Computed values

Q: What does PBE0-D3(BJ)//ωB97X-D3(BJ) give for the bimolecular gas-phase exchange TiBr₄ + SiH₂Cl₂ → TiBr₃Cl + SiH₂BrCl (remark: not checked against measurements)?
A: The ΔHr(T = 298 K) is 5.0 kJ mol⁻¹.